r2SCAN on a learned potential's paths predicts that Si diffusion via vacancies in Si$_{3}$C in P-4m2, no. 115 (path: the easiest that leads in all three directions) has an E$_{m}$ (3D) of 3.04 eV.
r2SCAN with HSE06 band edges gives Ga vacancy in NaGaO2 in Pna21 (remark: further charges may be stable) a (+3/+2) charge transition level above the VBM of 0.06 eV, a (+3/+2) charge transition level below the CBM of 4.60 eV, a (+2/+1) charge transition level above the VBM of 0.42 eV, a (+2/+1) charge transition level below the CBM of 4.23 eV, a (+1/0) charge transition level above the VBM of 2.10 eV and a (+1/0) charge transition level below the CBM of 2.56 eV.
r2SCAN+U+rVV10 gives a KMo$_{2}$O$_{2}$Cl$_{7}$(110) slab in C2/c, no. 15 (terminated by O (out of OCl), with Cl (out of OCl) and Mo beneath, from the bulk band edges) an electron affinity (EA) of 4.93 eV.
HSE gives Be incorporated on the Ga sublattice complexed with Cu incorporated on the Ga sublattice in GaAs a pair binding energy for Fermi energy at the valence band edge (positive means attraction) of 0.04 eV, a pair binding energy for Fermi energy at mid-gap (positive means attraction) of -0.44 eV, a pair binding energy for Fermi energy at the conduction band edge (positive means attraction) of -0.58 eV and a pair binding energy for neutral pair from neutral constituents (positive means attraction) of 0.04 eV.
r2SCAN+U predicts that the (010) surface plane of Na$_{3}$Fe(CO$_{3}$)(PO$_{4}$) in P2$_{1}$/m, no. 11 (terminated by a half layer of Na, with O beneath) has a surface relaxation Δz of the outer Na atoms (relative to the slab center, outward positive) of -0.11 Å.
r²SCAN gives a Tb$_{2}$CuGe$_{4}$O$_{12}$(010) slab in P-1, no. 2 (O-terminated, with Ge, O and O beneath) a γ$_{surf}$ of 0.84 J m-2.
r2SCAN with HSE06 band edges gives Sn incorporated on the Ga sublattice in BaGaF$_{5}$ in P2$_{1}$2$_{1}$2$_{1}$, no. 19 (defect formation energy minimized over growth conditions) a charge-state +1 formation energy (E$_{F}$ at the VB maximum) of -4.35 eV, a charge-state 0 formation energy (E$_{F}$ at the VB maximum) of 1.56 eV and a charge-state -1 formation energy (E$_{F}$ at the VB maximum) of 7.15 eV.
r2SCAN with HSE06 band edges gives Sm incorporated on the Hf sublattice in ordered Hf$_{0.25}$Ti$_{0.75}$O$_{2}$ in P-1, no. 2 (remark: 4f levels left out) a (0/−1) charge transition level above the VBM of 0.99 eV and a (0/−1) charge transition level below the CBM of 3.07 eV.
r²SCAN gives a Sn$_{2}$Nb$_{2}$O$_{7}$(001) slab in C2/m, no. 12 (terminated by a half layer of Sn, with O beneath, from the bulk band edges) an electron affinity (EA) of 2.91 eV.
r2SCAN+rVV10 gives Nb3TeI3Cl4 in P3m1 an exfoliation energy of 14.2 meV Å⁻², an energy cost per atom of exfoliating a layer of 60 meV per atom and an exfoliation energy E$_{exf}$ referenced to a more stable stacking sequence of 14.9 meV Å⁻².
r2SCAN with HSE06 band edges predicts that N on S's site in Na3AsS3 in P213 has a number of unpaired electrons per defect of charge +2 of 1, a number of unpaired electrons per defect of charge +1 of 0.00, a number of unpaired electrons per defect of charge 0 of 1 and a number of unpaired electrons per defect of charge -1 of 0.00.
r²SCAN predicts that a chemically disordered alloy of Mg$_{0.357}$Cd$_{0.643}$SiAs$_{2}$ in I-42d, no. 122 has an E$_{f}$ of -0.28 eV per atom.
r2SCAN+rVV10 predicts that the Cd–Zn antisite pair in ordered Cd$_{0.875}$Zn$_{0.125}$Te in F-43m, no. 216 (charge: 0) has a total energy change on exchanging the positions of two nearby atoms of -0.15 eV.
r2SCAN+U gives NiMnIn2O6 in P21/c an E$_{hull}$ of 43 meV per atom and a crystal density of 7.00 g/cm3.
r2SCAN with HSE06 band edges gives Li incorporated on the Zn sublattice in Mg$_{2}$Zn$_{3}$SeS$_{4}$ in I-4m2, no. 119 (at (0, 0, 0.41), Wyckoff 4e, for the growth condition that minimizes the defect's E$_{f}$) a defect formation energy at mid-gap of 0.09 eV.
HSE predicts that migration of the Fe interstitial in bulk 2H-WSe$_{2}$ in P6$_{3}$/mmc, no. 194 (neutral charge state, unpaired electrons: 2) has a (0 0 1) in-plane migration barrier of 0.51 eV.